According to r²SCAN+rVV10, Ag2Y2TeSe3 [Cm, No. 8] has an enthalpy of formation of -1.33 eV atom⁻¹. At the DFT (r2SCAN) level, Ti2Zr2Mg3 [Cmmm, No. 65] shows an enthalpy of formation of 0.10 eV atom⁻¹.